PBEsol on HSE06 geometries run on 4H-SiC, defect pair of scandium at the silicon position and vanadium at the silicon position, 4H polytype, charge -1, spin 1/2, on the quasi-cubic site of Si and the quasi-cubic site of Si, about C1 symmetry, nucleus: Si with 4 C at 1.87 to 1.90 Å, 3.05 Å from the atom with the most spin, mean of 2 alike finished: Voronoi spin population of the atom = 0.011 electrons
r2SCAN+rVV10//rev-vdW-DF2 run on reaction Ru(hfac)2(CO)2* → Ru(CF3C(O)CC(CF3)O)(hfac)(CO)2* + H* on Ru(0001) precovered with 12.6 Si per nm², 1.59 nm² cell, hfac: hexafluoroacetylacetonate (remark: the same calculation in rev-vdW-DF2 missed its lab check on clean surfaces' barriers; the layer has a lower arrangement that the search missed; the layer rearranges into a lower form than its reference; the search may have missed a lower arrangement of the layer; the clean surface was searched harder than the layer) finished: ΔΔE_TS (covered − clean, each vs. gas phase) = 1.94 eV
TASK on r2SCAN geometries run on rutile GeO2 (P42/mnm) with Nb on 4.17% of the Ge sites (1.5×10²¹ cm⁻³), periodic array of neutral dopants, at the undoped r2SCAN lattice, no spin-orbit coupling (remark: not checked against measurements) finished: total magnetic moment per dopant = 1 μ_B, site-projected magnetic moment of Nb = 0.82 μ_B, magnetic moment on the neighbours of Nb = -0.12 μ_B
CCSD(T)//ωB97X-D3(BJ) run on gas-phase ligand exchange AlH(CH3)2 + Si(CH3)3(N(CH3)2) → AlH(N(CH3)2)(CH3) + Si(CH3)4 (remark: not checked against measurements) finished: enthalpy change of the reaction at 298 K = -45.0 kJ mol⁻¹
r²SCAN run on amorphous In-Ga-Zn-O (In:Ga:Zn = 3:1:1), O atom (bonded to 1 In and 2 Ga; 3.02 Å from the defect) at an O vacancy with one H 2.9 Å away (charge -1; as H on metal; the missing O was bonded to 2 In, 1 Ga and 1 Zn; the metals nearest to the vacant site are In at 1.4 Å, Ga at 1.7 Å, In at 2.5 Å, Zn at 2.5 Å and In at 3.6 Å) (remark: such values missed their lab check; a learned potential made the glass; metals trap two of the electrons, and in HSE06 such forms are almost never as stable as charge +1) finished: ¹⁷O quadrupolar coupling constant C_Q = 4.98 MHz, quadrupole asymmetry parameter η = 0.36
HSE06 on r2SCAN geometries run on amorphous InGaO_x (In/Ga = 3/1), O atom (bonded to 2 In and 1 Ga; 2.74 Å from the defect) at an O vacancy (charge +2; the missing O was bonded to 2 In and 1 Ga; nearest metals In at 2.3 Å, Ga at 2.3 Å, In at 2.4 Å, Ga at 3.2 Å and In at 3.4 Å) (remark: such values missed their lab check; a learned potential made the glass; includes a lasting rearrangement of the glass) finished: ¹⁷O quadrupolar coupling constant C_Q = 6.11 MHz
r²SCAN run on V_O near the Al2O3/GaN(0001) interface, 2.7 Å into the amorphous Al2O3 from interface 1, the Ga face, (0001), of GaN against Al2O3 (remark: one site in one model; shallow levels aren't counted; includes a wider rearrangement of the stack; a lower structure may be missing) finished: charge state stable throughout the band gap of GaN = 2 e
r2SCAN+rVV10 run on a-BN (sp²), reaction B-N + HBr → B-Br + H-N of one molecule with one B-N bond, at one 1.44 Å bond picked as typical, with the attacked B bonded to 3 N, and the leaving N to 3 B at angles of 110° and 119° to the bond (remark: the glass is a bond-switching model) finished: ΔE_ZPE (free gas + empty glass → pre-reactive complex) = 0.05 eV, ZPE correction to the reaction energy (from the gas-phase molecule and pristine glass) = 0.17 eV
r²SCAN run on amorphous InZnO_x (In/Zn = 1/5), Zn atom (bonded to 4 O; 3.32 Å from the defect) at an O vacancy (charge +2; the missing O was bonded to 4 Zn; nearest metals Zn at 1.9 Å, Zn at 2.0 Å, Zn at 2.1 Å, Zn at 2.9 Å and Zn at 3.3 Å) (remark: not checked against measurements; a learned potential made the glass; without the cell's charged background, about 0.2 eV higher per unit of positive charge; with the core hole its sign may differ) finished: initial-state contribution to the Zn 1s binding energy shift from the average over Zn atoms in the defect-free film = 0.12 eV, initial-state zinc 1s core-electron binding energy minus that of the same atom without the defect = 0.07 eV
rev-vdW-DF2 run on reaction Ru(chd)(CO)3* → Ru(chd)(CO)2* + CO* on Al-terminated RuAl(100) precovered with 14.9 Al per nm², 1.61 nm² cell, chd: 1,3-cyclohexadiene (remark: this method missed its lab check on clean surfaces' barriers; the surface itself rearranges; the saddle has no imaginary mode on a rigid slab; the layer is metastable) finished: barrier height from the adsorbed reactant to the transition state = 0.06 eV
ωB97M-V/SMD//B3LYP-D4 run on TS3 structure on the aqueous-phase pathway for Si–Ge scission of SiH2(GeH3)-GeH3 (a molecular model of SiGe) by the OH⁻ anion, 4 further explicit waters, etchant at 1 mol/L, associative path; at this point: H transfer finished: IAO partial charge of the central Si = 0.89 e, IAO atomic charge on the departing Ge atom = -0.10 e
ωB97M-V/C-PCM//B3LYP-D4 run on aqueous silicon–hydrogen bond oxidation in the Si(SiH3)3–H cluster model of Si with HO2⁻ as the oxidant, 1 further explicit water, etchant at 1 mol/L, multistep oxidation (remark: this method missed its lab check; probably too high, as this functional overestimates saddles with a long O-O bond; with so few waters the barrier may be far off) finished: Δ‡G at 25 °C (greatest increase from the reactants or any preceding local minimum) = 74.1 kJ mol⁻¹, log₁₀(k_TST/s⁻¹) per bond (25 °C, [etchant] = 1 M) = -0.2
r2SCAN+rVV10 run on clean Ta(110), surface Ta atom (bonded to H and 10 Ta; level with the adsorbate-free surface's top heavy atom; one of 4 alike) beside the adsorbed product of the step SiH3* → SiH2* + H* (earlier: SiH4 dissociates at its bond to H), coverage 0.81 per nm² (remark: the product may have lower forms) finished: bond length d(Ta-H) = 2.02 Å, smallest bonded Ta–Ta distance = 2.76 Å, upper end of the Ta–Ta bond-length range = 3.34 Å
rev-vdW-DF2 run on α-cristobalite SiO2(101) with 4.9 single silanols per nm², band of the bend of CH bonded to two C and Hf (mixed with the C-C stretch of CH bonded to two C and Hf; the 2nd highest in wavenumber of 5 such; 2 modes per cell) at the reacting site after the step O-Hf(C5H5)(NMe2)(OH)* + H2O → O-Hf(C5H5)(OH)2* + HNMe2 (earlier: HfCp(NMe2)3 binds at O-H and loses NMe2 as HNMe2, then H2O replaces the grafted group's NMe2 with OH, releasing HNMe2), 1.6 nm² cell (remark: such values missed their lab check in r2SCAN+rVV10; the product may have lower forms) finished: harmonic vibrational frequency (intensity-weighted average) = 1053 1/cm
HSE run on beta-Si3N4, boron–magnesium complex (B_Si–Mg_Si), in its lowest form at each charge (remark: not checked against measurements) finished: relaxation volume of the defect with charge 0 = 4.7 Å3
r2SCAN with half a core hole run on amorphous In-Ga-Zn oxide (In:Ga:Zn = 3:2:1), O atom (of a hydroxyl; neighbours Zn at 1.97 Å (which has 5 O), Zn at 2.16 Å (4 O), In at 2.22 Å (6 O); H at 0.984 Å; 0.98 Å from the defect) at interstitial H (charge +1; as a hydroxyl; nearest metals Zn at 2.4 Å, In at 2.5 Å, Zn at 2.5 Å, Ga at 2.6 Å and Zn at 2.7 Å), 1 eV broadening, energy scale calibrated to ZnO's measured peak (remark: not checked against measurements; a learned potential made the glass) finished: σ_abs at the only O K-edge peak = 1.44 Mb